{"formula": "GaSc3O6", "sg": "R3", "xc": "PBEsol", "density [g/cm³]": 4.494, "mean distance to the nearest neighbour [Å]": 2.009, "lattice constant a [Å]": 5.245, "lattice constant c [Å]": 13.99, "mean distance from Sc to its 6 nearest neighbours [Å]": 2.119}
{"formula": "ordered Sn0.125Ge0.125Si0.75O2", "sg": "C2", "xc": "PBEsol", "density [g/cm³]": 2.779, "mean distance to the nearest neighbour [Å]": 1.642, "lattice constant a [Å]": 15.94, "lattice constant b [Å]": 7.174, "lattice constant c [Å]": 7.194, "β of the conventional cell [°]": 116.5}
{"formula": "HfMoNi2Si8", "sg": "P2/m", "xc": "PBEsol", "density [g/cm³]": 5.802, "mean distance to the nearest neighbour [Å]": 2.353, "lattice constant a [Å]": 6.348, "lattice constant b [Å]": 3.661, "lattice constant c [Å]": 7.891, "β of the conventional cell [°]": 105.8}
{"formula": "LiAgF2", "sg": "P4/mmm", "xc": "PBEsol", "density [g/cm³]": 5.519, "mean distance to the nearest neighbour [Å]": 2.462, "mean distance from Ag to its 8 nearest neighbours [Å]": 2.462, "mean distance from Li to its 8 nearest neighbours [Å]": 2.462}